Computed values

rhombohedral Ti₃CuAg₂S₈ in No. 166 | DFT-PBEsol | elastic constant C33 136.7 GPa | elastic constant C44 7.05 GPa | highest zone-centre vibration of the computed cell 387.3 cm⁻¹ | energy of mixing from Ti3Cu3S8 and Ti3Ag3S8 in the R-3m structure 14.07 meV/atom | Poisson's ratio (Hill average) 0.417 | longitudinal speed of sound in a polycrystal 5.061 km/s
K2Li3AgV2O8 in P-4 | MACE-MPA-0+D3(BJ) (machine-learned potential) | transverse speed of sound in a polycrystal 2.769 km/s | elastic Debye temperature 389.4 K
orthorhombic CaZrO3 in Pnma, Au substituting for Zr, 1 in 8 | r2SCAN+D3(BJ)-ATM (remark: doubtful: it includes the strain energy of another functional's geometry) | substitution energy 12.02 eV
Pd₈Ag, slab model of the (100) surface, approx. thickness: 8 Å, orientation: {110} (parent cubic basis) | MVS | density of states within about 0.2 eV of the Fermi level 1.799 states/eV per atom
MgSiO₃ post-perovskite in No. 63, substitutional Pt on the Si site, substitution level 1/6 | DFT-PBEsol (remark: doubtful: two programs disagree under PBEsol) | substitution energy 6.53 eV
La2ZrRh4Sb3 in P-4m2 | DFT-r2SCAN | lattice constant a 4.399 Å | lattice constant c 11.19 Å
Ni2Ge3O8 in C2/m | rigid-ion Morse (force field) | bulk modulus 167 GPa
CrIr3 in Pmmn, (100) surface, 8.5 Å film | DFT-r2SCAN | mean distance to the nearest neighbour 2.622 Å | distance between the film's outermost nuclei 6.448 Å | shortest distance between two atoms 2.597 Å
rhombohedral MgCd₄S₃Se₂ in No. 160, (112̄0) facet, film 8.3 angstroms in thickness | DFT-PBEsol | surface energy 0.40 J/m²
tetragonal VPtGa in No. 107, (110) facet, film 5.9 angstroms in thickness | DFT-r2SCAN | surface energy 1.87 J/m²
BaLaMn2S5 in P4/mmm | MS-PBEl (remark: not the ground state) | density of states within about 0.4 eV of the Fermi level 0.148 states/eV per atom | spin polarisation near the Fermi level 97.34 % | largest spin moment on one atom 4.108 μB
cubic MgZrAuAg in No. 216 | OFR2 | density of states within about 0.4 eV of the Fermi level 0.486 states/eV per atom